Computed values

CoMo (Pm-3m) (on the lattice of WMo) was studied in DFT (PBEsol), where its net magnetic moment μ equals 1.2 μ_B/atom. MgLiSn (F-43m, cubic) was studied in DFT (PBEsol), where its heat of formation equals -0.1 eV atom⁻¹. Within PBE+D3(BJ), HfVSSe3 (P3m1, trigonal) (+1% uniaxial strain along [1-100]) is found to have an average DOS within approximately ±0.4 eV of the Fermi level of 0.439 states/eV per atom, a spin polarization near EF of 59.25 %, a maximum site-projected spin moment of 1.167 μB, an elastic strain energy of 0.603 meV atom⁻¹ and a σ (uniaxial, tension positive) of 1.014 GPa. hcp Cd (P63/mmc, hexagonal) (+1.5% uniaxial strain along [11-20]) was studied in DFT (PBE) (remark: without LO-TO splitting), where its highest phonon wavenumber at q = 0 (without LO–TO splitting) equals 125 cm-1.